Calculated properties

[r2SCAN meta-GGA] tungsten on the gallium site with added hydrogen near the interface of a-HfO₂ on a-InGa₃Zn₂O₈, within non-crystalline InGa₃Zn₂O₈, 5.8 Å from interface no. 1 (remark: one site in one model; includes a wider rearrangement of the stack; not checked against measurements): E_b(H) referenced to H interstitial 4.9 Å inside a-InGa₃Zn₂O₈, bound > 0, E_F = E_V of a-InGa₃Zn₂O₈ = -0.27 eV, energy to release H to an interstitial site 4.9 Å into amorphous InGa₃Zn₂O₈, Fermi level at mid-gap of amorphous InGa₃Zn₂O₈ = -0.27 eV, E_b (positive if bound) vs. interstitial H 4.9 Å into amorphous InGa₃Zn₂O₈, E_F at the conduction band minimum of amorphous InGa₃Zn₂O₈ = -0.27 eV